Simulation summary

Q: What does binary-encounter-Bethe (BEB) theory on G0W0 levels//ωB97X-D3(BJ) give for gaseous AsCl (name: arsenic monochloride) (remark: this method missed its lab check)?
A: The peak total electron-impact ionization cross section is 7.68 Å².

Task: estimate the HSE result for Rh substituting for Al in Ga7AlAs8 [#216] (an ordered alloy) (remark: a lower state may be missing).
Answer: zero phonon line (electron capture at charge +1) 0.98 eV

Q: What does LAK on r2SCAN geometries give for a Zn atom (bonded to 4 O; 3.22 Å from the defect) at an O vacancy holding one H (charge -1; as H on metal; the missing O was bonded to 1 In and 3 Zn; nearest metals Zn at 1.8 Å, Zn at 2.0 Å, Zn at 2.2 Å, In at 2.7 Å and Zn at 3.0 Å) in amorphous In-Zn oxide (In:Zn = 1:5) (remark: such values missed their lab check; a learned potential made the glass; it may ionize in a larger cell; metals trap two of the electrons, and in HSE06 such forms are almost never as stable as charge +1; includes a lasting rearrangement of the glass)?
A: The quadrupole coupling C_Q of ⁶⁷Zn is 18.7 MHz.

Q: What does HSE06-D3(BJ)//r2SCAN+rVV10 give for the reaction Si-O-H* + Zr(NMe2)4 → Si-O-Zr(NMe2)3* + HNMe2 (next cycle's ligand exchange; following O-H* + SiCl4 → O-SiCl3* + HCl and then O-SiCl3* + H2O → O-SiCl2(OH)* + HCl and then O-SiCl2(OH)* + H2O → O-SiCl(OH)2* + HCl and then O-SiCl(OH)2* + H2O → O-Si(OH)3* + HCl; the grafted Si is bonded to one O of the surface) on α-cristobalite SiO2(101) slab with 4.9 single Si–OH groups per square nanometer of surface (1.63 nm² cell) (remark: r2SCAN+rVV10 missed its lab check on barriers; no saddle was found; the barrier from the intact adsorbed state is unknown)?
A: The overall barrier (largest rise from any state to a later one, desorption included) is 0.64 eV.

Task: estimate the HSE06 on r2SCAN+rVV10 geometries result for Zn0.67Mg0.33O in the NaCl (B1) structure with 4.17% silicon on the metal sites and compensating metal vacancies on 4.17% of them (stress-free, one quasi-random Zn28Mg16Si2O48 cell) (remark: not checked against measurements).
Answer: highest filled level relative to the wurtzite phase's (aligned at the anions) -0.13 eV and lowest empty level relative to the wurtzite phase's (aligned at the anions) 0.62 eV

Task: estimate the r2SCAN with HSE06 band edges result for Sr substituting for Nb in B-diniobium pentoxide [#15] (with the pure elements as reservoirs) (remark: not checked against measurements).
Answer: formation energy with Fermi level in mid gap 5.10 eV and most stable charge with Fermi level in mid gap -3 e

Task: estimate the r2SCAN with a full core hole result for an O atom (neighbours Ga at 1.87 Å (which has 4 O), Zn at 2.06 Å (4 O), Ga at 2.18 Å (5 O), In at 2.23 Å (5 O)) in amorphous phase of InGaZnO4 (270 K/ps quench) (defect-free, quenched sample 5, 1 eV broadening, energy scale calibrated to ZnO's measured peak) (remark: such values missed their lab check; a learned potential made the glass).
Answer: onset of the O K-edge absorption (where the cross-section reaches 0.25 Mb) 532.31 eV, centroid of the O K-edge absorption (over 528 to 548 eV) 538.29 eV, peak energy of the O K-edge absorption (1st of 2 peaks) 534.3 eV and peak energy of the O K-edge absorption (2nd of 2 peaks) 539.4 eV

Q: What does TASK on r2SCAN geometries give for CdTe (F-43m) with Na on 3.12% of the Cd sites (4.5×10²⁰ cm⁻³) (periodic array of neutral dopants, at the undoped r2SCAN+rVV10 lattice, no spin-orbit coupling) (remark: not checked against measurements)?
A: The Fermi level below the valence band edge (undoped host with as many holes in jellium) is 0.127 eV.

Q: What does RPBE give for Mo(Ir) Σ3 (111)/[1-10] symmetric tilt grain boundary, bcc Mo host with Ir at the boundary (one solute atom per 0.69 nm²) (remark: the same calculation in r2SCAN missed its lab check)?
A: The segregation energy from a substitutional site in bulk Mo (negative if bound) (most stable site) is -1.35 eV.

Q: What does rev-vdW-DF2//r2SCAN+rVV10 give for SiMe2(NMe2)2 adsorbed on bare β-Si3N4(0001) (coverage 0.67 per nm², intact) (remark: not checked against measurements; the surface is metastable, as it has a lower form; at best metastable, as a reacted form is lower in r2SCAN+rVV10)?
A: The adsorption energy (negative if bound) is -3.29 eV.

Q: What does r2SCAN ΔSCF give for an In atom (neighbours O at 2.10, 2.13, 2.13 and 2.16 Å; H at 1.89 Å; nearest metal In at 3.25 Å; 1.89 Å from the defect) at an O vacancy holding one H (charge -1; as H on metal; the missing O was bonded to 3 In; nearest metals In at 1.8 Å, In at 2.3 Å, In at 2.5 Å, Zn at 2.9 Å and Ga at 3.0 Å) in amorphous 2:3:1 indium-gallium-zinc oxide (remark: not checked against measurements; a learned potential made the glass; metals trap two of the electrons, and in HSE06 such forms are almost never as stable as charge +1; without the cell's charged background, about 0.2 eV higher per unit of positive charge)?
A: The core-level In 3d binding-energy shift (relative to its element's mean in the defect-free film) is 0.28 eV.

Task: estimate the DD-PBE0 on HSE06 geometries result for Pt substituting for Al in AlN (aluminium nitride) (charge -2, spin 1/2, about C1 symmetry, nucleus: N with 3 Al at 1.80 to 1.85 Å and 1 Pt at 2.18 Å, 2.18 Å from the atom with the most spin).
Answer: isotropic ¹⁴N hyperfine coupling a 10.5 MHz, axial ¹⁴N hyperfine coupling b (A∥ = a + 2b) 4.90 MHz, quadrupole coupling eQVzz/h of ¹⁴N 1.72 MHz and net spin on the atom (in its Voronoi cell) 0.097 electrons

Task: estimate the BEEF-vdW on rescaled rev-vdW-DF2 geometries result for a single Rh-for-Mo substitution 4.6 Å deep in the Si-terminated (10-11) slab of hexagonal MoSi2 (remark: the same calculation in rev-vdW-DF2 missed its lab check on pure metals).
Answer: substitution energy (Rh taken from solid Rh, Mo returned to solid Mo) 0.39 eV

Q: What does r2SCAN+rVV10 give for dimethylaminosilane (DMAS) adsorbed on a bare Ru(10-10) slab (coverage 1.09 per nm², reacted: split into SiC2H6N (on Ru) and 3 × H (on Ru), 3 Si-H bonds opened)?
A: The net Bader charge on the adsorbate's original atoms is -0.32 e and the work function change on adsorption is -0.61 eV.

Task: estimate the r2SCAN+rVV10 result for the reaction O-H* + SiH3(NiPr2) → O-SiH3* + HNiPr2 (first ligand exchange) on hydroxylated hexagonal La2O3(0001), with 10.0 OH per nm² (1.20 nm² cell) (remark: this method missed its lab check on barriers; a higher saddle may lie on the way).
Answer: activation barrier (from the adsorbed state) 0.20 eV, transition-state energy (relative to the separated reactants) -0.68 eV, reverse barrier (from the adsorbed products) 0.87 eV and overall barrier (largest rise from any state to a later one, desorption included) 0.41 eV

Q: What does scalar-relativistic MP2 give for a neutral Re atom interacting with a neutral Os atom in vacuum (lowest electronic state found, relative to the separate atoms) (remark: not checked against measurements; lacks spin-orbit coupling, which matters here)?
A: The interaction energy (1.1 Å apart) is 171.3 eV, the interaction energy (1.2 Å apart) is 102.1 eV, the interaction energy (1.3 Å apart) is 59.39 eV and the interaction energy (1.4 Å apart) is 32.65 eV.

Task: estimate the ωB97M-V//ωB97X-D3(BJ) result for gaseous Sc(CH3NC(CH3)NCH2)Cp2.
Answer: ground-state spin multiplicity 2

Q: What does RPBE + harmonic transition-state theory on rescaled rev-vdW-DF2 geometries and vibrations give for outward hopping of B atoms at the RhAl(110) surface with Al/Rh termination (1.3 B atoms/nm², from its most stable site up to 2.15 Å deep to that on the surface) (remark: not checked against measurements; run without spin, though it may be magnetic)?
A: The log10 of the rate constant in s⁻¹ (200 °C) is 12.2, the log10 of the rate constant in s⁻¹ (300 °C) is 12.3 and the log10 of the rate constant in s⁻¹ (400 °C) is 12.4.

Q: What does PBEsol ΔSCF on r2SCAN+rVV10 geometries give for an O atom (in C2HF3O2; bonded to H and C; accepting an H bond from O) of reacted CF3COOH (inserted into a surface Si-N bond) on amorphous Si2N2O with 1.7 NH2, 3.4 OH and 3.4 NH per nm² (coverage 0.85 per nm²) (remark: its lab check passed, but had no case like this; one small patch, and a learned potential made the glass; the surface is metastable, as it has a lower form; other products may be lower)?
A: The core-level O 1s binding energy (from the vacuum level of the adsorbate-free surface, calibrated to one measured line) is 538.69 eV and the core-level O 1s binding-energy shift (relative to the substrate's own line) is 2.35 eV.

Task: estimate the r²SCAN result for Al on Si's site near the interface of SiO2 on the polar faces of Al0.25Ga0.75N (3.8 Å into the amorphous SiO2 from interface 2, the N face, (000-1), of Al0.25Ga0.75N against SiO2, at a site bonded to 4 O, Fermi level at the VBM of Al0.25Ga0.75N, against fcc Al and Si) (remark: one site in one model; not checked against measurements).
Answer: formation energy (charge -1) 2.33 eV

Q: What does ωB97M-V//r2SCAN+rVV10 give for the ligand transfer F* + AlH(CH3)2 → H* + AlF(CH3)2, which hands H to a top La atom (originally bonded to 9 F) on LaF3(0001) (1.33 nm² cell) (remark: r2SCAN+rVV10 missed its lab check on barriers; a higher saddle may lie on the way; a lower path may exist; other bonds change too; the barrier may be largely the molecule's release from another site; the saddle may be that of another motion)?
A: The activation barrier (from the adsorbed state) is 0.92 eV, the transition-state energy (relative to the separated reactants) is -0.85 eV, the reverse barrier (from the adsorbed products) is 0.40 eV and the overall barrier (largest rise from any state to a later one, desorption included) is 2.28 eV.

Q: What does r²SCAN give for InSb (F-43m) with Se on 3.12% of the Sb sites (4.5×10²⁰ cm⁻³) (periodic array of neutral dopants, at the undoped r2SCAN+rVV10 lattice, no spin-orbit coupling) (remark: not checked against measurements; the doped cell's gap is inverted)?
A: The shift on doping of the lowest level into which the conduction band edge splits is -0.173 eV, the spectral weight of the lowest level into which the conduction band edge splits is 89 %, the shift on doping of the second-lowest level into which the conduction band edge splits is 0.491 eV and the spectral weight of the second-lowest level into which the conduction band edge splits is 8 %.

Task: estimate the HSE result for Mn on Ga's site next to interstitial Be in wurtzite GaN [P63mc] (charge +2, spin 2, about Cs symmetry, nucleus: Ga with 4 N at 1.94 to 1.95 Å, 3.18 Å from the atom with the most spin, mean of 2 alike) (remark: the isotropic part lacks core polarization).
Answer: isotropic ⁶⁹Ga hyperfine coupling a 14.0 MHz and axial ⁶⁹Ga hyperfine coupling b (A∥ = a + 2b) 1.03 MHz

Q: What does harmonic transition-state theory on r2SCAN+rVV10//rev-vdW-DF2 give for the reaction Ir(C2H4)2(Cp)* → Ir(C2H4)(Cp)* + C2H4* on Ir(211) (remark: the same calculation in rev-vdW-DF2 missed its lab check on barriers; it probably has a faster way to split; only an estimate, as no saddle converged; further bonds break past the saddle)?
A: The log10 of the reaction probability per collision from the gas (300 °C) is 0.0.

Task: estimate the rev-vdW-DF2 result for an ordered monolayer of the carboxylic acid C8H8O2 (R-COOH → RCOO* + ½ H2, R = benzyl) on (0001) face of bare cobalt (3.17 molecules per nm², 1 per cell) (remark: this kind of calculation missed its lab check; such changes were mostly too negative).
Answer: change in work function on coating -1.19 eV

Q: What does r2SCAN+rVV10 on rescaled r2SCAN geometries give for sulfur trapped by the silicon vacancy in TaSi2 (tantalum disilicide) [#180] (S next to 5 Ta and 7 Si) (remark: not checked against measurements)?
A: The binding energy of interstitial S to the vacancy (positive if they attract, without zero-point energy) is 6.32 eV and the binding energy of interstitial S to the vacancy (positive if they attract, with zero-point energy from r2SCAN) is 6.33 eV.

Task: estimate the r2SCAN+rVV10//rev-vdW-DF2 result for gaseous ZnC7H16O in the saturated vapor over solid Zn4(OCH2tBu)4(Et)4 (molecular crystal, space group P42/n, 2 formula units per primitive cell) (remark: the same calculation in rev-vdW-DF2 missed its lab check on differences between like compounds; melting and decomposition are ignored; a very soft mode may overstate the entropy and pressure).
Answer: mole fraction (at the temperature where the vapor pressure is 1 Torr) 0.33

Q: What does optB86b-vdW on r2SCAN geometries give for Ni substituting for Ta in Ta5N6 [#193] (the lowest of the inequivalent sites) (remark: not checked against measurements)?
A: The solution energy (against bulk Ni and bulk Ta) is 2.22 eV.

Q: What does r²SCAN give for Pd substituting for Al in InAl3P4 [#215] (an ordered alloy) (remark: this charge state isn't settled)?
A: The distance from the Pd atom to its nearest neighbour, P (charge -1) is 2.39 Å and the displacement of the Pd atom from the lattice site (charge -1) is 0.04 Å.

Task: estimate the r2SCAN on HSE06 geometries result for a Cl–N defect pair (Cl_C–N_C) in 4H-carborundum (4H polytype, charge +1, spin 1/2, on the hexagonal site of C and the hexagonal site of C, about C1 symmetry, nucleus: C with 4 Si at 1.83 to 1.91 Å, 1.83 Å from the atom with the most spin).
Answer: net spin on the atom (in its Voronoi cell) 0.027 electrons

Q: What does PBEsol ΔSCF on r2SCAN+rVV10 geometries give for a C atom (in CF; bonded to F, and to O and Al of the surface) of reacted CF2 (split into CF (on Al and O) and F (on Al)) on bare a-Al2O3 (coverage 0.90 per nm²) (remark: its lab check passed, but had no case like this; one small patch, and a learned potential made the glass; other products may be lower; less sure, as electrons probably drifted into a level that the hole pulls down)?
A: The core-level C 1s binding energy (from the vacuum level of the adsorbate-free surface, calibrated to one measured line) is 294.97 eV.

Task: estimate the r²SCAN result for a Ga atom (bonded to 5 O; 3.78 Å from the defect) at an O vacancy with one H 2.2 Å away (charge -1; as H on metal; the missing O was bonded to 2 Ga and 1 Zn; the metals nearest to the vacant site are Ga at 1.6 Å, Ga at 1.7 Å, Zn at 2.4 Å, Ga at 3.0 Å and Ga at 3.1 Å) in amorphous gallium zinc oxide with an atomic Ga:Zn ratio of 5:1 (remark: not checked against measurements; a learned potential made the glass; metals trap two of the electrons; without the cell's charged background, about 0.2 eV higher per unit of positive charge; with the core hole its sign may differ).
Answer: initial-state Ga 1s binding-energy shift (relative to its element's mean in the defect-free film) 0.15 eV and initial-state Ga 1s binding-energy shift (relative to the same atom without the defect) -0.02 eV